{"compound": "near-surface diffusion of N away from the bulk in Co/Si-terminated CoSi(100)", "system": "weakest-bound of 4 N adatoms per supercell (5.1 atoms/nm²), from its preferred site 2.15 to 4.3 Å below the surface to its preferred subsurface site in the top 2.15 Å, others still adsorbed", "method": "rev-vdW-DF2", "remark": "not checked against measurements; the saddle leads to a state with another adatom moved; not the effective barrier, as the route passes a lower minimum that would trap the atom", "energy of the saddle point relative to the starting site, without zero-point energy [eV]": 0.97}